Calculated properties

Within PET-OMAD-S (machine-learned potential), a (100) slab of MgSc₂Pt₂ intermetallic [#127] (d_slab = 7.5 Å) is found to have a surface energy of 1.51 J/m2. A (100) slab of zirconium ruthenium silicide (ZrRu₂Si₂) [#139] (d_slab = 4.1 Å) was studied in r2SCAN+SOC, where its surface energy equals 2.43 J/m2. The (100) surface of HfZrZn4 [Immm] (4.3 Å film) was studied in r2SCAN, where its surface energy equals 1.65 J/m2. Within PET-OMAD-S (machine-learned potential), a (110) slab of Ba₄CaAg intermetallic [#123] (d_slab = 8.7 Å) is found to have a surface energy of 0.29 J/m2. A (101) slab of lanthanum silver fluoride (LaAgF₄) [#123] (d_slab = 9.9 Å) was studied in SG4 (remark: doubtful: it includes the strain energy of another functional's geometry), where its surface energy equals 0.31 J/m2. Within PBEsol, the (11-20) surface of InBiTe2 [R3m] (8.8 Å film) is found to have a surface energy of 0.31 J/m2. A (110) slab of TiV₅ intermetallic [#12] (d_slab = 14.5 Å) was studied in HSEsol (remark: doubtful: it includes the strain energy of another functional's geometry), where its surface energy equals 2.55 J/m2. A (001) slab of hafnium titanium carbide (Hf₂TiC₂) [#12] (d_slab = 11.7 Å) was studied in HSE06 (remark: doubtful: it includes the strain energy of another functional's geometry), where its surface energy equals 2.19 J/m2. The (11-20) surface of NbPtCu [P-6m2] (6.5 Å film) was studied in MACE-MPA-0 (machine-learned potential), where its surface energy equals 1.90 J/m2. CsHS₂O₇ (001) [#2] (d_slab = 8.6 Å) was studied in r2SCAN, where its surface energy equals 0.16 J/m2. A (100) slab of iridium palladium germanide (IrPdGe₂) [#31] (d_slab = 5.4 Å) was studied in r2SCAN, where its surface energy equals 1.56 J/m2. A (110) slab of W₃Mo₄ intermetallic [#12] (d_slab = 12.9 Å) was studied in PBEsol, where its surface energy equals 3.45 J/m2. Within LDA, a (001) slab of NbW intermetallic [#129] (d_slab = 12.9 Å) (remark: doubtful: it includes the strain energy of another functional's geometry) is found to have a surface energy of 3.28 J/m2. Within PBEsol, a (101̄0) slab of MoPd₅ intermetallic [#189] (d_slab = 4.1 Å) is found to have a surface energy of 2.17 J/m2. The (100) surface of ZrSbSe [Immm] (7.5 Å film) was studied in PBEsol, where its surface energy equals 1.20 J/m2. A (0001) slab of CoAl₃ intermetallic [#194] (d_slab = 15.0 Å) was studied in LDA (remark: doubtful: it includes the strain energy of another functional's geometry), where its surface energy equals 1.78 J/m2.